First-principles data

| formula | system | functional | remark | result |
|---|---|---|---|---|
| amorphous In-Ga-Zn oxide (In:Ga:Zn = 3:1:1) | O atom (bonded to 2 In and 2 Zn; to 1 In and 2 Zn without the defect; 3.27 Å from the defect) at an O vacancy (charge 0; the missing O was bonded to 2 In and 2 Zn; nearest metals Zn at 1.5 Å, In at 1.9 Å, In at 2.3 Å, Zn at 2.3 Å and Zn at 3.5 Å) | r²SCAN | such values missed their lab check; a learned potential made the glass; it may ionize in a larger cell | quadrupole coupling C_Q of ¹⁷O 3.64 MHz; field-gradient asymmetry η 0.54 |
| amorphous gallium zinc oxide with an atomic Ga:Zn ratio of 5:1 | O atom (bonded to 3 Ga and 1 Zn; to 2 Ga and 1 Zn without the defect; 3.58 Å from the defect) at interstitial H (charge -1; as a hydroxyl; nearest metals Ga at 2.5 Å, Zn at 2.5 Å, Ga at 2.6 Å, Ga at 2.7 Å and Ga at 2.9 Å) | r²SCAN | such values missed their lab check; a learned potential made the glass; metals trap two of the electrons | quadrupole coupling C_Q of ¹⁷O 2.74 MHz; field-gradient asymmetry η 0.71 |
| amorphous oxide with a metal composition of In:Ga:Zn = 1:4:1 | O atom (bonded to 3 Ga at 1.84 to 1.91 Å) (the 2nd highest in coupling of 3 such), defect-free, quenched sample 4 | r²SCAN | such values missed their lab check; a learned potential made the glass | quadrupole coupling C_Q of ¹⁷O 6.05 MHz; field-gradient asymmetry η 0.31 |
| amorphous gallium zinc oxide with an atomic Ga:Zn ratio of 2:1 | O atom (bonded to 2 Ga and 1 Zn; 3.93 Å from the defect) at interstitial H (charge +1; as a hydroxyl; nearest metals Ga at 2.2 Å, Ga at 2.4 Å, Ga at 2.6 Å, Ga at 3.1 Å and Zn at 3.3 Å) | LAK on r²SCAN geometries | such values missed their lab check; a learned potential made the glass | quadrupole coupling C_Q of ¹⁷O 5.00 MHz |
| amorphous indium gallium oxide with an atomic In:Ga ratio of 1:5 | O atom (bonded to 1 In and 2 Ga; 1.74 Å from the defect) at interstitial H (charge -1; as a hydroxyl; nearest metals In at 2.5 Å, Ga at 2.6 Å, Ga at 2.6 Å, In at 3.0 Å and Ga at 3.2 Å) | HSE06 on r²SCAN geometries | such values missed their lab check; a learned potential made the glass; metals trap two of the electrons, and in HSE06 such forms are almost never as stable as charge +1 | quadrupole coupling C_Q of ¹⁷O 4.05 MHz |
| amorphous oxide with a metal composition of In:Ga:Zn = 2:1:3 | O atom (bonded to 2 In, 1 Ga and 1 Zn; 3.42 Å from the defect) at an O vacancy (charge +2; the missing O was bonded to 2 In and 1 Zn; nearest metals Zn at 2.4 Å, Zn at 2.6 Å, In at 2.7 Å, In at 3.0 Å and In at 3.1 Å) | LAK on r²SCAN geometries | such values missed their lab check; a learned potential made the glass | quadrupole coupling C_Q of ¹⁷O -2.86 MHz |
| amorphous gallium zinc oxide with an atomic Ga:Zn ratio of 1:1 | O atom (bonded to 2 Ga and 1 Zn; 3.36 Å from the defect) at interstitial H (charge -1; as a hydroxyl; nearest metals Ga at 2.4 Å, Ga at 2.6 Å, Zn at 2.7 Å, Ga at 2.8 Å and Ga at 2.8 Å) | r²SCAN | such values missed their lab check; a learned potential made the glass; metals trap two of the electrons | quadrupole coupling C_Q of ¹⁷O 4.98 MHz; field-gradient asymmetry η 0.40 |
| non-crystalline InGaZnO4 | O atom (bonded to 3 Ga; 2.63 Å from the defect) at an O vacancy holding one H (charge -1; as H on metal; the missing O was bonded to 1 In, 2 Ga and 1 Zn; nearest metals Zn at 1.9 Å, Ga at 1.9 Å, In at 2.5 Å, Ga at 2.9 Å and Ga at 3.1 Å) | LAK on r²SCAN geometries | such values missed their lab check; a learned potential made the glass; it may ionize in a larger cell; metals trap two of the electrons, and in HSE06 such forms are almost never as stable as charge +1; includes a lasting rearrangement of the glass | quadrupole coupling C_Q of ¹⁷O 5.26 MHz |
| amorphous oxide with a metal composition of In:Ga:Zn = 2:3:1 | O atom (bonded to 3 Ga; 2.97 Å from the defect) at an O vacancy (charge +2; the missing O was bonded to 1 In, 2 Ga and 1 Zn; nearest metals Zn at 2.2 Å, Ga at 2.3 Å, Ga at 2.3 Å, In at 2.5 Å and Ga at 3.3 Å) | r²SCAN | such values missed their lab check; a learned potential made the glass; includes a lasting rearrangement of the glass | quadrupole coupling C_Q of ¹⁷O 6.52 MHz; field-gradient asymmetry η 0.32 |
| amorphous gallium zinc oxide with an atomic Ga:Zn ratio of 1:2 | O atom (bonded to 1 Ga and 3 Zn; 3.41 Å from the defect) at interstitial H (charge +1; as a hydroxyl; nearest metals Zn at 2.3 Å, Zn at 2.4 Å, Ga at 2.5 Å, Zn at 2.8 Å and Zn at 3.0 Å) | HSE06 on r²SCAN geometries | such values missed their lab check; a learned potential made the glass | quadrupole coupling C_Q of ¹⁷O -3.80 MHz |
| amorphous indium zinc oxide with an atomic In:Zn ratio of 5:1 | O atom (bonded to 3 In and 1 Zn; 3.21 Å from the defect) at an O vacancy with one H 2.1 Å away (charge -1; as H on metal; the missing O was bonded to 3 In; the metals nearest to the vacant site are In at 1.7 Å, In at 1.8 Å, In at 2.2 Å, In at 3.6 Å and In at 3.9 Å) | HSE06 on r²SCAN geometries | such values missed their lab check; a learned potential made the glass; the structure isn't a minimum in HSE06; metals trap two of the electrons, and in HSE06 such forms are almost never as stable as charge +1 | quadrupole coupling C_Q of ¹⁷O 1.88 MHz |
| amorphous indium zinc oxide with an atomic In:Zn ratio of 1:2 | O atom (bonded to 5 Zn; 2.76 Å from the defect) at an O vacancy (charge +2; the missing O was bonded to 1 In and 3 Zn; nearest metals Zn at 1.9 Å, Zn at 2.3 Å, In at 2.3 Å, Zn at 2.6 Å and Zn at 2.9 Å) | HSE06 on r²SCAN geometries | such values missed their lab check; a learned potential made the glass | quadrupole coupling C_Q of ¹⁷O 2.13 MHz |
| amorphous indium gallium oxide with an atomic In:Ga ratio of 1:2 | O atom (bonded to 3 Ga; 3.99 Å from the defect) at an O vacancy (charge +2; the missing O was bonded to 3 Ga; nearest metals Ga at 1.9 Å, Ga at 2.1 Å, Ga at 2.4 Å, Ga at 3.1 Å and In at 3.3 Å) | HSE06 on r²SCAN geometries | such values missed their lab check; a learned potential made the glass | quadrupole coupling C_Q of ¹⁷O 6.32 MHz |
| amorphous oxide with a metal composition of In:Ga:Zn = 2:1:2 | O atom (neighbours Ga at 1.87 Å (which has 4 O), Zn at 2.01 Å (5 O), In at 2.16 Å (5 O); 2.61 Å from the defect) at interstitial H (charge -1; as H on metal; nearest metals Zn at 1.6 Å, Ga at 1.8 Å, In at 2.8 Å, In at 3.1 Å and In at 3.3 Å) | r²SCAN | such values missed their lab check; a learned potential made the glass; usually not the lowest form at this charge | quadrupole coupling C_Q of ¹⁷O -4.49 MHz; field-gradient asymmetry η 0.89 |
| amorphous In-Ga oxide (In:Ga = 2:1) | O atom (bonded to 3 In and 1 Ga; 3.83 Å from the defect) at interstitial H (charge -1; as H on metal; nearest metals Ga at 1.7 Å, In at 2.2 Å, In at 2.8 Å, Ga at 2.9 Å and Ga at 3.1 Å) | LAK on r²SCAN geometries | such values missed their lab check; a learned potential made the glass; the structure isn't a minimum in HSE06; usually not the lowest form at this charge | quadrupole coupling C_Q of ¹⁷O -0.96 MHz |
| amorphous In-Zn oxide (In:Zn = 1:5) | O atom (bonded to 3 In and 1 Zn; 3.56 Å from the defect) at an O vacancy with one H 3.5 Å away (charge -1; as H on metal; the missing O was bonded to 1 In and 3 Zn; the metals nearest to the vacant site are In at 1.6 Å, Zn at 1.9 Å, Zn at 2.6 Å, Zn at 2.6 Å and Zn at 3.0 Å) | LAK on r²SCAN geometries | such values missed their lab check; a learned potential made the glass; metals trap two of the electrons, and in HSE06 such forms are almost never as stable as charge +1; includes a lasting rearrangement of the glass | quadrupole coupling C_Q of ¹⁷O -1.52 MHz |
| amorphous indium zinc oxide with an atomic In:Zn ratio of 2:1 | O atom (bonded to 4 In; 2.74 Å from the defect) at an O vacancy (charge +2; the missing O was bonded to 3 In; nearest metals In at 2.0 Å, In at 2.5 Å, In at 3.4 Å, In at 3.5 Å and In at 3.7 Å) | r²SCAN | such values missed their lab check; a learned potential made the glass | quadrupole coupling C_Q of ¹⁷O 1.64 MHz; field-gradient asymmetry η 0.67 |
| amorphous In-Ga-Zn oxide (In:Ga:Zn = 3:2:1) | O atom (bonded to 2 In and 1 Ga; 3.44 Å from the defect) at an O vacancy (charge +2; the missing O was bonded to 1 In, 1 Ga and 1 Zn; nearest metals Ga at 2.2 Å, In at 2.5 Å, Zn at 2.6 Å, In at 3.1 Å and Ga at 3.5 Å) | HSE06 on r²SCAN geometries | such values missed their lab check; a learned potential made the glass | quadrupole coupling C_Q of ¹⁷O 5.21 MHz |
| amorphous indium zinc oxide with an atomic In:Zn ratio of 1:1 | O atom (bonded to 2 In and 2 Zn; 3.11 Å from the defect) at an O vacancy holding one H (charge +1; as H on metal; the missing O was bonded to 1 In and 2 Zn; nearest metals Zn at 1.7 Å, Zn at 1.9 Å, In at 2.2 Å, Zn at 3.3 Å and Zn at 3.5 Å) | HSE06 on r²SCAN geometries | such values missed their lab check; a learned potential made the glass | quadrupole coupling C_Q of ¹⁷O 1.25 MHz |
| amorphous gallium zinc oxide with an atomic Ga:Zn ratio of 1:5 | O atom (bonded to 2 Ga and 1 Zn; 3.27 Å from the defect) at interstitial H (charge +1; as a hydroxyl; nearest metals Zn at 2.4 Å, Zn at 2.4 Å, Zn at 2.5 Å, Zn at 2.5 Å and Zn at 2.7 Å) | LAK on r²SCAN geometries | such values missed their lab check; a learned potential made the glass | quadrupole coupling C_Q of ¹⁷O 4.26 MHz |
| non-crystalline In2O3 | O atom (bonded to 4 In; 3.35 Å from the defect) at an O vacancy with one H 3.8 Å away (charge -1; as H on metal; the missing O was bonded to 3 In; the metals nearest to the vacant site are In at 1.8 Å, In at 1.9 Å, In at 2.2 Å, In at 3.5 Å and In at 3.5 Å) | r²SCAN | such values missed their lab check; a learned potential made the glass; it may ionize in a larger cell; metals trap two of the electrons, and in HSE06 such forms are almost never as stable as charge +1 | quadrupole coupling C_Q of ¹⁷O 2.06 MHz; field-gradient asymmetry η 0.87 |
| amorphous oxide with a metal composition of In:Ga:Zn = 1:3:2 | O atom (bonded to 2 Ga and 1 Zn; to 3 Ga and 1 Zn without the defect; 2.89 Å from the defect) at interstitial H (charge +1; as a hydroxyl; nearest metals Zn at 2.2 Å, Zn at 2.4 Å, In at 2.6 Å, Zn at 2.6 Å and Ga at 2.9 Å) | LAK on r²SCAN geometries | such values missed their lab check; a learned potential made the glass; the sign means little, as η is near 1 | quadrupole coupling C_Q of ¹⁷O -2.87 MHz |
| amorphous indium gallium oxide with an atomic In:Ga ratio of 1:1 | O atom (bonded to 1 In and 2 Ga; 2.84 Å from the defect) at an O vacancy holding one H (charge -1; as H on metal; the missing O was bonded to 3 In and 1 Ga; nearest metals Ga at 1.7 Å, In at 2.0 Å, In at 2.4 Å, In at 2.7 Å and In at 2.9 Å) | r²SCAN | such values missed their lab check; a learned potential made the glass; the structure isn't a minimum in HSE06; it may ionize in a larger cell; metals trap two of the electrons, and in HSE06 such forms are almost never as stable as charge +1 | quadrupole coupling C_Q of ¹⁷O 4.24 MHz; field-gradient asymmetry η 0.33 |
| amorphous indium gallium oxide with an atomic In:Ga ratio of 3:1 | O atom (bonded to 4 In; 2.48 Å from the defect) at an O vacancy (charge +2; the missing O was bonded to 4 In; nearest metals In at 2.2 Å, In at 2.4 Å, In at 2.7 Å, In at 2.7 Å and In at 3.3 Å) | LAK on r²SCAN geometries | such values missed their lab check; a learned potential made the glass; includes a lasting rearrangement of the glass | quadrupole coupling C_Q of ¹⁷O 1.48 MHz |